First-principles data

[r2SCAN + Landauer transport] P at the Σ7 (321)[-111] symmetric tilt grain boundary in fcc Cu, substituting for Cu, 4.18 solute atoms per nm² (remark: this method missed its lab check on pure metals' clean boundaries; may not be converged): added area-specific resistance vs. the undoped boundary = 0.366 fΩ m², area-specific resistance = 0.522 fΩ m², R̄ = 37.4 %, specific Landauer conductance (per unit area) = 0.7156 ×10¹⁵ S/m²
[HSE06 on r2SCAN geometries] amorphous oxide of In and Zn in the atomic ratio 1:5, Zn atom (bonded to 5 O; 3.80 Å from the defect) at an O vacancy holding one H (charge -1; as H on metal; the missing O was bonded to 4 Zn; nearest metals Zn at 1.7 Å, Zn at 1.8 Å, Zn at 1.9 Å, Zn at 2.1 Å and Zn at 3.2 Å) (remark: such values missed their lab check; a learned potential made the glass; it may ionize in a larger cell; metals trap two of the electrons, and in HSE06 such forms are almost never as stable as charge +1): ⁶⁷Zn quadrupolar coupling constant C_Q = 20.5 MHz
[PBEsol ΔSCF on r2SCAN+rVV10 geometries] bare, unpassivated (-111) surface of the monoclinic polymorph of HfO2, C atom (bonded to 3 H and Pt; one of 2 alike) of intact adsorbed Pt(MeCp)Me3, adsorbate coverage of 0.76 per nm² (remark: not checked against measurements): core-level C 1s binding-energy shift (relative to C bonded to 3 H and Pt in gaseous Pt(MeCp)Me3) = -0.02 eV
[HSE06 hybrid DFT] monoclinic ZrO2 [P21/c], Ga on Zr's site next to La on Zr's site, charge -1, spin 1/2, about C1 symmetry, nucleus: Zr with 7 O at 2.02 to 2.34 Å, 2.14 Å from the atom with the most spin (remark: this charge is never the stable one; the isotropic part is numerically unsure by about 3 MHz; the isotropic part lacks core polarization): ⁹¹Zr isotropic hyperfine coupling constant = 3.37 MHz
[r2SCAN molecular dynamics] gallium(III) nitride [P63mc, no. 186], lattice Ga atom given an initial recoil energy, wurtzite, PKA bonded to 4 N, 192-atom supercell at 0 K, recoil direction [-0.73 1 -0.27 -0.28], 43° from the direction to a bonded neighbor, impact parameter 1.0 Å with the N atom 3.6 Å ahead: peak displacement of the struck atom (11.9 eV recoil) = 1.81 Å, peak displacement of the struck atom (14.3 eV recoil) = 2.03 Å, peak displacement of the struck atom (17.2 eV recoil) = 2.26 Å, peak displacement of the struck atom (20.6 eV recoil) = 2.47 Å, peak displacement of the struck atom (24.8 eV recoil) = 2.68 Å, peak displacement of the struck atom (29.7 eV recoil) = 2.87 Å
[r2SCAN+rVV10] Co_3 cluster on the clean IrO2(110) surface, lowest-energy isomer identified, without surface reaction (remark: this method missed its lab check; may include a change of the surface itself; rests on an intact structure that is metastable against reacting with the surface; the thin slab distorts; the reference is hcp Co, though this method puts fcc lower): formation energy per atom with respect to bulk metal = 0.48 eV
[r2SCAN meta-GGA] a-InGaZnO (In:Ga:Zn = 1:3:2), O atom (bonded to 2 Ga and 2 Zn; 3.00 Å from the defect) at an O vacancy holding one H (charge +1; as H on metal; the missing O was bonded to 2 Ga and 1 Zn; nearest metals Ga at 1.8 Å, Zn at 2.0 Å, Ga at 2.8 Å, Zn at 3.3 Å and Ga at 3.5 Å) (remark: not checked against measurements; a learned potential made the glass; includes a lasting rearrangement of the glass; without the cell's charged background, about 0.2 eV higher per unit of positive charge; with the core hole its sign may differ): initial-state O 1s core-level shift (CLS) from the mean O binding energy in the defect-free film = 0.18 eV, O 1s BE shift (initial state only, same atom, defective minus pristine) = -0.28 eV
[r2SCAN meta-GGA] RhSi [Pnma], free-standing 0.79 nm diameter [100] nanowire, 20 atoms per repeat, as Rh10Si10 (remark: partly reconstructed from the ideal cut; another spin state competes): Fermi-level density of states D(EF) after broadening (EF lying in the energy gap) = 0.0875 states/(eV atom)